YMoN3 (Ama2), +1.5% biaxial strain in the (010) plane, other dimensions held by r2SCAN => mean distance to the nearest neighbour 1.953 Å, shortest distance from N to its first shell of neighbours 1.781 Å, longest distance from N to its first shell of neighbours 2.142 Å
ordered Ga0.5Al0.5As0.5Sb0.5 (Pmm2), (001)-plane biaxial strain: -1.5% by r2SCAN => energy relative to the unstrained cell 3.851 meV/atom, mean in-plane stress, positive in tension -1.627 GPa
KAgF2 (P63/mmc), (11-20)-plane biaxial strain: -1.5% by r2SCAN+D3(BJ) (remark: without LO-TO splitting) => top optical phonon 362 cm⁻¹
Ta2GaC (R-3m) by PET-MAD-S 1.6 (machine-learned potential) => energy of formation -0.55 eV per atom
CsIrSe2 (R-3m) by RPA@r2SCAN => energy of formation -0.73 eV per atom
CsZnSb (P63/mmc) by mBJ => mean electron mass 0.42 electron masses
BCl3 (P63/m) by rVV10 => lowest optical phonon at the zone centre (negative if imaginary) 44.25 cm⁻¹
CsAg2Cl2I (P21/m) by MACE-MPA-0 (machine-learned potential) => energy of formation -1.03 eV per atom
AlHfPd2 (P4/mmm) by PBEsol (remark: without LO-TO splitting) => top optical phonon 282 cm⁻¹
ordered Ta0.5Nb0.5B2 (Pmmm), (1+1) SL by PBEsol => longitudinal speed of sound in a polycrystal 7.887 km/s, transverse speed of sound in a polycrystal 4.752 km/s, elastic Debye temperature 750.4 K
Ti4Ag3Hg (I4/mmm) by r2SCAN => volume 17.2 Å³ per atom
LaPd4Al3 (R-3m) by SG4 => lowest optical phonon at the zone centre (negative if imaginary) 77.34 cm⁻¹
MgPt2In (P4/mmm) by HSE06 => volume 16.7 Å³ per atom
InGaAsBi (P3m1) by rMS-RPBEl => energy of formation -0.10 eV per atom
ordered Mg0.4Hg0.2Zn0.4O (R3m), under 12 GPa pressure by r2SCAN => change in volume -7.771 %
ordered Zn0.5Cd0.5O (P4/mmm), +2.4% [001] uniaxial strain by r2SCAN => computed band gap 0.00 eV